Simulation summary

formula & space group & case & method & remark & result \\
\hline
Ag2Al7SrY2 & R-3m & Cd_Al center (7-fold site), substitution level 1/28 & HSE06 hybrid DFT & doubtful: it includes the strain energy of another functional's geometry & substitution energy 0.51 eV \\
Ag2Cu & P-3m1 & - & r2SCAN meta-GGA & - & density of states within about 0.4 eV of the Fermi energy 0.271 states/eV per atom \\
BaIrGa2 & R-3m & (11-20) surface, 6.4 Å film & r2SCAN meta-GGA & - & avg. NN distance rNN 2.709 angstrom; slab thickness between the outermost nuclei 4.973 angstrom; min. internuclear distance 2.435 angstrom \\
BeCd3Te4 & P-43m & Ga substituting for Cd, 1 in 12 & revTPSS & doubtful: it includes the strain energy of another functional's geometry & substitution energy 0.98 eV \\
ZrPd9Sb2 & P4/mmm & neutral Zr-on-Sb antisite, 24-atom cell, from the pure elements & r2SCAN meta-GGA & - & formation energy -1.82 eV \\
PtS2SnTe2 & P-1 & - & rev-vdW-DF2 & - & formation energy per atom -0.34 eV/atom \\
Ag3Al (11-20) surface & P-6m2 & 5.8 Å thin film & HSE06 hybrid DFT & doubtful: it includes the strain energy of another functional's geometry & surface formation energy 0.94 J/m² \\
Ag2Pd6Pt (100) surface & C2/m & 4.1 Å thin film & r2SCAN meta-GGA & - & surface formation energy 1.60 J/m² \\
Ag4RhSc5 & P4/mmm & Ti_Sc center (next to 8 Ag), substitution level 1/20 & r2SCAN meta-GGA & - & density of states within about 0.4 eV of the Fermi energy 0.768 states/eV per atom; spin polarization P close to the Fermi level 3.67 %; M_tot per cell 2.255 Bohr magnetons; largest local spin magnetic moment μ_spin 1.512 Bohr magnetons \\
Hf3OZn & Cmcm & Ni_Zn center, substitution level 1/6 & HSE06 hybrid DFT & - & density of states within about 0.4 eV of the Fermi energy 0.448 states/eV per atom \\
CuFe5Ni6 & Cmmm & - & SevenNet-l3i5 (machine-learned potential) & - & volume 11.3 Å3/atom \\
AgIrO6Pd2 & R3 & - & r2SCAN meta-GGA & - & formation energy per atom -0.46 eV/atom \\